DFT results

Within rev-vdW-DF2//r2SCAN+rVV10, the reaction [C4H12NSi]* + Ru(dmbd)(CO)3 → [C4H12NSi]Ru(dmbd)(CO)2* + CO (Ru(dmbd)(CO)3 = tricarbonyl(2,3-dimethylbutadiene)ruthenium) at a full inhibitor layer of bis(dimethylamino)dimethylsilane (bound by SiMe2(NMe2)2 + H* → SiC4H12N* + C2H7N; 2.1 per nm²), less one molecule per cell, on OH-terminated amorphous SiO2 (4.1 OH nm⁻²) (1.45 nm² cell) (remark: not checked against measurements; a higher saddle may lie on the way; an unconfirmed saddle; one patch of a glass that a learned potential made; the reference layer relaxed to a lower form; the slab has a lower form) is found to have a ΔE‡ relative to the separated reactants of 1.29 eV and an activation energy Ea referenced to the adsorbed state of 1.83 eV.
The reaction RuO4 → RuO3* + O* at a full inhibitor layer of ethanol (bound by EtOH → C2H5O* + ½ H2; 5.7 per nm²), less one molecule per cell, on bare Ru(0001) (1.57 nm² cell) was studied in r2SCAN+rVV10 (remark: not checked against measurements; an unconfirmed saddle; other bonds change too; the inhibitors move aside, over an unknown barrier), where its ΔE‡ relative to the separated reactants equals -5.09 eV and its inhibitor-induced shift in transition-state energy (inhibited minus uninhibited surface, each at its best site) equals 0.17 eV.